optB88-vdW//r2SCAN+rVV10 gives the reaction GeH4 → GeH3* + H* (opening one of the surface's Si-Si bonds) on Cl-capped silicon (100)-(2×1) surface, one Cl on each atom of the dimers (cell footprint 1.18 nm²) (remark: r2SCAN+rVV10 missed its lab check on barriers; an approximate top, which may be no true saddle) an activation barrier from the adsorbed state of 2.03 eV and an apparent activation energy relative to the separated reactants of 1.84 eV. ωB97M-V//r2SCAN+rVV10 with a CCSD(T) cluster correction predicts that the reaction O-SiMe2(NMe2)* + H2O → O-SiMe(NMe2)(OH)* + CH4 (co-reactant's ligand exchange; following O-H* + SiMe2(NMe2)2 → O-SiMe2(NMe2)* + HNMe2; the grafted Si is bonded to one O of the surface) on α-cristobalite SiO$_{2}$(101) surface with a single-silanol density of 4.9 nm⁻² (cell cross-section 1.63 nm² parallel to the surface) (remark: r2SCAN+rVV10 missed its lab check on barriers; a higher saddle may lie on the way) has an activation energy from the adsorbed state of 2.57 eV, a TS energy vs. separated reactants of 1.88 eV and an E$_{b}$,rev referenced to the adsorbed products of 3.18 eV.